First-principles data

With rev-vdW-DF2//r2SCAN+rVV10, we obtain for adsorbed SF$_{4}$ on a bare monoclinic ZrO$_{2}$ (-111) surface (associative (non-dissociative) adsorption at 0.75 nm⁻²) (remark: not checked against measurements; at best metastable, as a reacted form is lower in r2SCAN+rVV10) an adsorbate binding energy E$_{b}$ (more negative = stronger binding) of -0.78 eV.
Calculations on chlorotrimethylsilane on the bare TaC(100) surface (associative (non-dissociative) adsorption at 0.78 nm⁻²) with r2SCAN+rVV10 (remark: this method missed its lab check; at best metastable, as a reacted form is lower in r2SCAN+rVV10) yield an adsorbate binding energy E$_{b}$ (more negative = stronger binding) of -0.78 eV.
Calculations on H$_{2}$ adsorbed on a (211) rhodium surface already carrying 2.2 acetylacetonate groups per square nanometer (1.78 nm² cell, acac: acetylacetonate) with RPBE//rev-vdW-DF2 (remark: the same calculation in rev-vdW-DF2 missed its lab check on clean surfaces; it may split as it lands) yield an adsorption energy ΔE$_{ads}$ (exothermic negative) of -0.07 eV.
Calculations on SiH$_{3}$CH$_{3}$ adsorbed on Si-terminated IrSi(011) (axes b < a < c) carrying 7.6 preadsorbed Si per nm² (1.57 nm² surface supercell) with r2SCAN+rVV10//rev-vdW-DF2 (remark: the same calculation in rev-vdW-DF2 missed its lab check on clean surfaces) yield an adsorption energy ΔE$_{ads}$ (exothermic negative) of -0.40 eV.
With RPBE//rev-vdW-DF2, we obtain for PtCl2(CO)2 adsorbed on Si-terminated PtSi(011) (axes b < a < c) precovered with 5.7 I per nm² (1.58 nm² cell) (remark: the same calculation in rev-vdW-DF2 missed its lab check on clean surfaces; the surface itself rearranges; it may split as it lands) an adsorption energy ΔE$_{ads}$ (exothermic negative) of 0.20 eV.
Calculations on CH$_{3}$CH(CH$_{3}$)OH on PF$_{3}$-precovered Ru(0001) (2.9 PF$_{3}$/nm²) (1.02 nm² surface supercell) with optB88-vdW//rev-vdW-DF2 (remark: the same calculation in rev-vdW-DF2 missed its lab check on clean surfaces) yield an adsorption energy ΔE$_{ads}$ (exothermic negative) of -1.22 eV and a ΔE$_{ads}$ relative to the clean surface (positive = weaker adsorption) of -0.26 eV.
With r2SCAN+rVV10//rev-vdW-DF2, we obtain for CH$_{3}$ on CH$_{2}$CHCHCH$_{2}$-precovered Mo(110) (1.8 CH$_{2}$CHCHCH$_{2}$/nm²) (1.12 nm² surface supercell) (remark: the same calculation in rev-vdW-DF2 missed its lab check on clean surfaces; the layer has a lower arrangement that the search missed) an adsorption energy ΔE$_{ads}$ (exothermic negative) of -2.59 eV and a ΔE$_{ads}$ relative to the clean surface (positive = weaker adsorption) of 0.06 eV.
Calculations on Al(N(CH3)2)3 adsorbed on Al-terminated θ-CuAl2(001) precovered with 1.1 iPr-amd per nm² (1.83 nm² cell, iPr-amd: N,N'-diisopropylacetamidinate) with r2SCAN+rVV10//rev-vdW-DF2 (remark: the same calculation in rev-vdW-DF2 missed its lab check on clean surfaces; the surface itself rearranges) yield an adsorption energy ΔE$_{ads}$ (exothermic negative) of -2.88 eV and a ΔE$_{ads}$ relative to the clean surface (positive = weaker adsorption) of 0.04 eV.
With r2SCAN+rVV10//rev-vdW-DF2, we obtain for adsorbed SiH$_{3}$N(CH$_{3}$)$_{2}$ on Si-terminated NbSi$_{2}$(10-12) carrying 9.1 pre-adsorbed Cl per nm² (1.53 nm² surface supercell) (remark: the same calculation in rev-vdW-DF2 missed its lab check on clean surfaces; the surface itself rearranges; an adsorbed state may be short-lived; the layer has a lower arrangement that the search missed; the search may have missed a lower arrangement of the layer; may include a further rebuilding of the surface) an adsorption energy ΔE$_{ads}$ (exothermic negative) of -0.48 eV.
Calculations on W(NtBu)2(NMe2)2 adsorbed on fluorinated rutile TiO2(110), with 5.2 terminal F and 5.2 bridging F per nm² (associative (non-dissociative) adsorption at 0.65 nm⁻²) with HSE06-D3//r2SCAN+rVV10 (remark: not checked against measurements; its spin isn't that in which it was relaxed; the program warned about an electronic state; the gap nearly closes, so it's sensitive to the cell and method; depends on the slab's thickness; the surface is metastable, as it has a lower form) yield an adsorbate binding energy E$_{b}$ (more negative = stronger binding) of -0.90 eV.
Calculations on iodine atom adsorbed on Al/Rh-terminated RhAl (110) with a prior I coverage of 4.9 per nm² (1.01 nm² surface supercell) with r2SCAN+rVV10//rev-vdW-DF2 (remark: the same calculation in rev-vdW-DF2 missed its lab check on clean surfaces) yield an adsorption energy ΔE$_{ads}$ (exothermic negative) of -2.20 eV and a ΔE$_{ads}$ relative to the clean surface (positive = weaker adsorption) of 1.08 eV.
Calculations on adsorbed C$_{2}$H$_{6}$ on clean AlN(10-10) (associative (non-dissociative) adsorption at 1.08 nm⁻²) with r2SCAN+rVV10 (remark: not checked against measurements) yield an adsorbate binding energy E$_{b}$ (more negative = stronger binding) of -0.51 eV.
With rev-vdW-DF2, we obtain for SiH3N(CH3)2 adsorbed on Si-terminated MnP-type RhSi(011) (axes b < a < c) precovered with 10.1 F per nm² (1.58 nm² cell) (remark: this method missed its lab check on clean surfaces; the surface itself rearranges; the layer rearranges into a lower form than its reference; it may split as it lands; the layer has a lower arrangement that the search missed; may include a further rebuilding of the surface) an adsorption energy ΔE$_{ads}$ (exothermic negative) of -0.96 eV.
Calculations on the CH$_{3}$/NiAl(110) adsorption system (Al/Ni-terminated, precovered with 22.4 Ni atoms nm⁻²) (0.94 nm² surface supercell) with r2SCAN+rVV10//rev-vdW-DF2 (remark: the same calculation in rev-vdW-DF2 missed its lab check on clean surfaces; the surface itself rearranges; may include the slab's own magnetism; the program warned about an electronic state; the layer rearranges into a lower form than its reference) yield an adsorption energy ΔE$_{ads}$ (exothermic negative) of -2.27 eV and a ΔE$_{ads}$ relative to the clean surface (positive = weaker adsorption) of -0.58 eV.
Calculations on adsorbed Al(C$_{2}$H$_{5}$)$_{3}$ on Al-terminated Al$_{3}$Ti(110) carrying 12.9 pre-adsorbed F per nm² (1.4 nm² surface supercell) with optB88-vdW//rev-vdW-DF2 (remark: the same calculation in rev-vdW-DF2 missed its lab check on clean surfaces; the surface itself rearranges; the search may have missed a lower arrangement of the layer; may include a further rebuilding of the surface) yield an adsorption energy ΔE$_{ads}$ (exothermic negative) of -1.35 eV.
With RPBE//rev-vdW-DF2, we obtain for Mo(PF$_{3}$)$_{6}$* on PF$_{3}$-precovered Si-terminated t-MoSi$_{2}$(112) (1.8 PF$_{3}$ per nm²) (1.65 nm² surface supercell) (remark: the same calculation in rev-vdW-DF2 missed its lab check on clean surfaces; the layer rearranges into a lower form than its reference) an adsorption energy ΔE$_{ads}$ (exothermic negative) of 0.42 eV and a ΔE$_{ads}$ relative to the clean surface (positive = weaker adsorption) of 0.08 eV.